Computed values

Within MACE-MPA-0 (machine-learned potential), Ta$_{2}$MoC$_{2}$Si (I4mm) (remark: without LO-TO splitting) is found to have a highest Γ-point phonon frequency of 546 cm⁻¹.
Pb$_{2}$Zn$_{2}$S$_{3}$Se (P3m1) was studied in PET-OMat-S (machine-learned potential) (remark: without LO-TO splitting), where its highest Γ-point phonon frequency equals 298 cm⁻¹.
zinc metasilicate (Amm2) was studied in rigid-ion Morse (force field) (remark: without LO-TO splitting), where its highest Γ-point phonon frequency equals 961 cm⁻¹.
Within HISS, Cu$_{2}$AlBS$_{4}$ (I$\bar{4}$) (biaxially strained by +0.8% in the (001) plane) (remark: without LO-TO splitting) is found to have a highest Γ-point phonon frequency of 662 cm⁻¹.